crystal	space group	system	theory	result	experimental value
monoclinic S	C2/m	-	r²SCAN	calculated density 2.706 g cm⁻³; mean NN distance 2.252 Å; b-axis lattice constant 3.531 Å; angle between the a and c axes of the conventional cell 102.7 degrees	S (octahedral (orthorhombic), Fddd): density 2.07 g/cm³ (273 K)
C15 HfZn2	-	-	revPBE	incompressibility 105 GPa	-
orthorhombic Cu-Al compound Cu3Al	Pmmm	-	r²SCAN	density of states within about 0.2 eV of the Fermi energy 0.267 states/eV per atom; average Fermi velocity 10.65 10⁵ m/s	-
WMoS4	-	sheet	GGA-PBE	calculated energy gap 1.80 eV	-
hexagonal Na-La-Pd compound NaLaPd10	P6/mmm	-	optB88-vdW	density of states within about 0.4 eV of the Fermi energy 0.823 states/eV per atom	-
orthorhombic Fe-Pt-Pd-Ni compound FePtPdNi	Pmmm	under biaxial strain of +1.2% in the (100) plane	EAM (force field)	atomic volume 12.9 Å^3/atom	-
hexagonal Tm-La compound TmLa	P-6m2	+1.12% shear deformation between [1-100] and [11-20]	GGA-PBE	density of states within about 0.2 eV of the Fermi energy 4.578 states/eV per atom; average Fermi velocity 0.886 10⁵ m/s; near-EF spin polarization -70.06 %; maximum local spin moment 1.255 Bohr magnetons; total energy per atom referenced to zero strain 0.207 meV/atom; τ_shear 0.129 GPa	-
trigonal Mg2ZnO3 (magnesium zinc oxide)	P-3m1	-	GGA-PBE	harmonic mean of the directional hole effective masses 1.073 m_e	-
Fe6ZnSi	P2/m	+0.8% uniaxial strain along [100]	GGA-PBE	density of states within about 0.2 eV of the Fermi energy 0.630 states/eV per atom; near-EF spin polarization -5.05 %; maximum local spin moment 2.492 Bohr magnetons; total energy per atom referenced to zero strain 0.585 meV/atom; applied uniaxial stress (σ > 0 for tension) 2.131 GPa	-
orthorhombic GaBO2Se	Ima2	-	GGA-PBEsol	calculated density 4.433 g cm⁻³; mean NN distance 1.715 Å; cell length a 4.866 Å; b-axis lattice constant 9.331 Å; c-axis lattice parameter 6.320 Å; mean distance between the selenium site and the 2 closest atoms 2.449 Å	-
tetragonal Hg	I4/mmm	-	optB88-vdW	density of states within about 0.4 eV of the Fermi energy 0.179 states/eV per atom; relative energy vs. the P6/mmm polymorph -4.21 meV/atom	-
hexagonal WMoN2 (tungsten molybdenum nitride)	P63/mmc	-	GGA-PBE	atomic volume 10.2 Å^3/atom	-
In3GaPSb3	Amm2	-	LDA	calculated energy gap 0.00 eV	-
orthorhombic GeSnO2	Pmm2	-	rev-vdW-DF2	enthalpy of formation -1.33 eV per atom	-
monoclinic Ge7Si	C2/m	-	PET-OMAD-S (machine-learned potential)	atomic volume 22.4 Å^3/atom	-
orthorhombic TiNiSi	Pnma	external pressure of 6 GPa	GGA-PBEsol	calculated energy gap 0.00 eV	-